{"compound": "bare TiN(100)", "system": "surface Ti atom (bonded to 5 N, and to N of the adsorbate; 0.1 Å below the adsorbate-free surface's top heavy atom) beside intact adsorbed aniline, coverage 0.86 per nm²", "method": "r2SCAN ΔSCF on r2SCAN+rVV10 geometries", "remark": "its lab check passed, but had no case like this; its calibration, in a metal, may not carry over", "binding energy Eb of the titanium 2p3/2 level with respect to the Fermi energy after calibration to one experimental line [eV]": 454.83}
{"compound": "a-InGaZnO₄ functionalized with OH at 6.9 groups/nm²", "system": "Ti atom (in C6H18N3Ti; bonded to 3 N, and to 2 O of the surface) of the adsorbed product of the step O-H* + Ti(NMe2)4 → O-Ti(NMe2)3* + HNMe2, at a coverage of 0.86/nm²", "method": "HSE06 ΔSCF on r2SCAN+rVV10 geometries", "remark": "its lab check passed, but had no case like this; one small patch, and a learned potential made the glass; the surface is metastable, as it has a lower form; its calibration, in a metal, may not carry over; the product may have lower forms; less sure for a transition metal in a compound", "BE(Ti 2p3/2) relative to E_vac of the surface prior to adsorption (single-line experimental calibration) [eV]": 461.13}
{"compound": "pristine (101) facet of anatase TiO₂", "system": "surface Ti atom (bonded to 5 O, and to Cl of the adsorbate; 0.5 Å below the adsorbate-free surface's top heavy atom; one of 3 alike) beside the adsorbed product of the step HfCl3* → HfCl2* + Cl* (earlier: HfCl4 dissociates at its bond to Cl), at a coverage of 0.86/nm²", "method": "HSE06 ΔSCF on r2SCAN+rVV10 geometries", "remark": "its lab check passed, but had no case like this; its calibration, in a metal, may not carry over; the product may have lower forms; less sure for a transition metal in a compound", "BE(Ti 2p3/2) relative to E_vac of the surface prior to adsorption (single-line experimental calibration) [eV]": 463.33}
{"compound": "TiN(001)/m-HfO₂(010)/TiN(001) stack with 7.5 extra O atoms per nm²", "system": "Ti atom (bonded to 1 F at 1.98 Å and 5 N at 1.99 to 2.13 Å; bonded to the added F; 0.4 Å into the electrode from the electrode's outer plane) at F on O's site (1.6 Å into the monoclinic HfO2(010) from the electrode's outer plane) in a stack", "method": "r2SCAN ΔSCF", "remark": "atoms' shifts narrowly missed their lab check; one small model of the interface", "binding energy of the titanium 2p3/2 core level from the Fermi energy, calibrated using one experimental line [eV]": 455.56, "EB(Ti 2p) − mean EB(Ti 2p, defect-free electrode interior) [eV]": 0.42}
{"compound": "clean Rh(111) surface", "system": "Ti atom (bonded to 4 F, and to Rh of the surface) of intact adsorbed TiF4, at a coverage of 1.01/nm²", "method": "PBEsol ΔSCF on r2SCAN+rVV10 geometries", "remark": "its lab check passed, but had no case like this; its calibration, in a metal, may not carry over; less sure for a transition metal in a compound", "binding energy Eb of the titanium 2p3/2 level with respect to the Fermi energy after calibration to one experimental line [eV]": 455.86}
{"compound": "Ru(0001), with a quarter layer of O in hcp hollows (2×2)", "system": "Ti atom (bonded to 4 N, and to O of the surface) of intact adsorbed Ti(NMe2)4, coverage 0.99 per nm²", "method": "RPBE ΔSCF on r2SCAN+rVV10 geometries", "remark": "its lab check passed, but had no case like this; its calibration, in a metal, may not carry over; less sure for a transition metal in a compound", "binding energy Eb of the titanium 2p3/2 level with respect to the Fermi energy after calibration to one experimental line [eV]": 455.35}
{"compound": "bare non-crystalline Al₂O₃", "system": "Ti atom (in Cl3Ti; bonded to 3 Cl, and to 2 O of the surface) of reacted TiCl4 (split into Cl3Ti (on Al and O) and Cl (on Al)), at a coverage of 0.90/nm²", "method": "HSE06 ΔSCF on r2SCAN+rVV10 geometries", "remark": "its lab check passed, but had no case like this; one small patch, and a learned potential made the glass; its calibration, in a metal, may not carry over; other products may be lower; less sure, as electrons probably drifted into a level that the hole pulls down; less sure for a transition metal in a compound", "BE(Ti 2p3/2) relative to E_vac of the surface prior to adsorption (single-line experimental calibration) [eV]": 464.33}
{"compound": "clean Ti(0001) surface", "system": "surface Ti atom (bonded to 9 Ti; level with the surface's top heavy atom; one of 16 alike)", "method": "RPBE ΔSCF on r2SCAN+rVV10 geometries", "remark": "its lab check passed, but had no case like this", "binding energy Eb of the titanium 2p3/2 level with respect to the Fermi energy after calibration to one experimental line [eV]": 453.68, "titanium 2p3/2 core-electron binding energy shift (ΔCEBE) from the same level in the substrate [eV]": -0.05}
{"compound": "clean C54-TiSi₂(001) slab", "system": "surface Ti atom (bonded to 8 Si, and to F of the adsorbate; 0.1 Å above the adsorbate-free surface's top heavy atom; one of 2 alike) beside reacted F2 (split into 2 × F (on Ti)), at a coverage of 0.64/nm²", "method": "RPBE ΔSCF on r2SCAN+rVV10 geometries", "remark": "its lab check passed, but had no case like this; the thin slab distorts; the surface is metastable, as it has a lower form; its calibration, in a metal, may not carry over; other products may be lower", "binding energy Eb of the titanium 2p3/2 level with respect to the Fermi energy after calibration to one experimental line [eV]": 454.48}
{"compound": "clean NiAl(110) surface", "system": "Ti atom (bonded to 4 O, and to Ni of the surface) of intact adsorbed Ti(OMe)4, at a coverage of 1.08/nm²", "method": "RPBE ΔSCF on r2SCAN+rVV10 geometries", "remark": "its lab check passed, but had no case like this; its calibration, in a metal, may not carry over; less sure for a transition metal in a compound", "binding energy Eb of the titanium 2p3/2 level with respect to the Fermi energy after calibration to one experimental line [eV]": 455.43}
{"compound": "TiN(001)/m-ZrO₂(010)/TiN(001) stack with 5.5 extra O atoms per nm²", "system": "Ti atom (bonded to 6 N at 2.11 to 2.17 Å; 4.3 Å into the electrode from the electrode's outer plane) in a stack", "method": "LAK ΔSCF on r2SCAN geometries", "remark": "atoms' shifts narrowly missed their lab check; one small model of the interface", "binding energy of the titanium 2p3/2 core level from the Fermi energy, calibrated using one experimental line [eV]": 454.92, "XPS binding-energy shift of Ti 2p referenced to the average line in the electrode's interior [eV]": 0.00}
{"compound": "TiN(111)/o-Hf₀.₅Zr₀.₅O₂/TiN(111) heterostructure with extra O at an areal density of 5.6 nm⁻²", "system": "Ti atom (bonded to 2 O at 1.92 to 2.60 Å and 3 N at 2.03 to 2.04 Å; in the electrode's outer plane that the polarization points away from) in a stack", "method": "LAK ΔSCF on r2SCAN geometries", "remark": "atoms' shifts narrowly missed their lab check; one small model of the interface; the oxide has a head-to-head domain wall", "binding energy of the titanium 2p3/2 core level from the Fermi energy, calibrated using one experimental line [eV]": 454.71, "XPS binding-energy shift of Ti 2p referenced to the average line in the electrode's interior [eV]": -0.31}
{"compound": "TiN(001)/a-Al₂O₃/TiN(001) stack with 5.2 extra O atoms per nm²", "system": "Ti atom (bonded to 5 N at 1.93 to 2.15 Å; 2.2 Å from the defect's centre; 0.3 Å into the electrode from the electrode's outer plane) at an O vacancy (1.9 Å into the amorphous Al2O3 from the electrode's outer plane) in a stack", "method": "r2SCAN ΔSCF", "remark": "atoms' shifts narrowly missed their lab check; one small model of the interface; the stack has a lower, rebuilt form", "binding energy of the titanium 2p3/2 core level from the Fermi energy, calibrated using one experimental line [eV]": 455.34, "EB(Ti 2p) − mean EB(Ti 2p, defect-free electrode interior) [eV]": 0.31}
{"compound": "hydroxylated tetragonal SrTiO3(001), SrO-ended, with 3.3 OH that bridge two Sr and 3.3 lattice OH per nm²", "system": "surface Ti atom (bonded to 6 O; 3.6 Å below the surface's top heavy atom; one of 4 alike)", "method": "PBEsol ΔSCF on r2SCAN+rVV10 geometries", "remark": "its lab check passed, but had no case like this; the real surface's full reconstruction is left out; the surface is metastable, as it has a lower form; its calibration, in a metal, may not carry over; less sure for a transition metal in a compound", "Ti 2p3/2 binding energy (referenced to the vacuum level, calibrated to one measured line) [eV]": 460.25}
{"compound": "amorphous SiO2 between TiN(001) electrodes with 1.7 more O per nm²", "system": "Ti atom (bonded to 6 N at 2.10 to 2.14 Å; 4.2 Å into the electrode from the electrode's outer plane) in a stack", "method": "PBEsol ΔSCF on r2SCAN geometries", "remark": "atoms' shifts narrowly missed their lab check; one small model of the interface", "binding energy of the titanium 2p3/2 core level from the Fermi energy, calibrated using one experimental line [eV]": 455.54, "XPS binding-energy shift of Ti 2p referenced to the average line in the electrode's interior [eV]": 0.00, "initial-state (IS) term of the Ti 2p core-level shift (CLS) with the mean line inside the electrode set to zero [eV]": 0.00, "Ti 2p ΔBE (screening contribution, vs. electrode-interior average) [eV]": 0.00}
{"compound": "monoclinic HfO2(001) between Ti3AlC(001) electrodes", "system": "Ti atom (bonded to 1 C at 2.13 Å, 1 O at 2.41 Å and 4 Al at 2.76 to 3.10 Å; bonded to the added O; in the electrode's outer plane) at interstitial O (2.1 Å into the monoclinic HfO2(001) from the electrode's outer plane) in a stack", "method": "PBEsol ΔSCF on r2SCAN geometries", "remark": "atoms' shifts narrowly missed their lab check; one small model of the interface; includes a wider rearrangement of the stack; the stack's own moments are left out", "binding energy of the titanium 2p3/2 core level from the Fermi energy, calibrated using one experimental line [eV]": 454.80, "EB(Ti 2p) − mean EB(Ti 2p, defect-free electrode interior) [eV]": 0.21, "Ti 2p binding energy shift due to initial-state effects, relative to the line averaged over the electrode interior before the defect is introduced [eV]": 0.47, "Ti 2p BE shift due to core-hole screening, relative to the mean line inside the electrode with the defect absent [eV]": -0.26}